DFT results

When SrPdAuGe$_{2}$ [F222] is calculated with r2SCAN meta-GGA, the density of states N(E) averaged over approximately E$_{F}$ ± 0.4 eV is 0.426 states/eV per atom and the ΔH$_{mix}$ relative to SrPd$_{2}$Ge$_{2}$ (I4/mmm) and SrAu$_{2}$Ge$_{2}$ (I4/mmm) is 4.688 meV atom⁻¹. We ran LAK on the (100) surface plane of Li$_{2}$GeO$_{3}$ (lithium metagermanate) [Cmc2$_{1}$] (thickness t = 9.7 Å) and found that its E$_{vac}$ − E$_{VBM}$ is 6.56 eV. We ran DFT-LDA on zirconium carbosulfide MAX phase and found that its density of states N(E) averaged over approximately E$_{F}$ ± 0.4 eV is 0.236 states/eV per atom. When a neutral bromine vacancy in Ag$_{4}$Br$_{3}$Cl [Pm$\bar{3}$m] (vs. pure elements, 32 atoms/cell) is calculated with DFT (PBE), the formation enthalpy is 1.59 eV. When the (10$\bar{1}$0) WMoSi$_{2}$ surface [P$\bar{3}$m1] (thickness t = 5.4 Å) is calculated with r2SCAN+rVV10 (remark: doubtful: it includes the strain energy of another functional's geometry), the E$_{surf}$ is 2.41 J/m^2. We ran vdW-DF-cx on the (10$\bar{1}$1) surface plane of TiO$_{2}$ (titania) [P3$_{2}$21] (thickness t = 7.8 Å) and found that its E$_{vac}$ − E$_{VBM}$ is 7.96 eV. Experiment gives TiO2 (anatase, I41/amd) an ionisation energy of 7.3 eV (valence band maximum relative to vacuum). We ran DFT (PBEsol) on a neutral Pb vacancy in Li3Pb [Fm-3m] (32-atom cell) and found that its density of states N(E) averaged over approximately E$_{F}$ ± 0.4 eV is 0.326 states/eV per atom. We ran WC on a neutral oxygen vacancy in magnesium metagermanate ilmenite (vs. pure elements, 40 atoms/cell) (remark: doubtful: it includes the strain energy of another functional's geometry) and found that its formation enthalpy is 4.81 eV.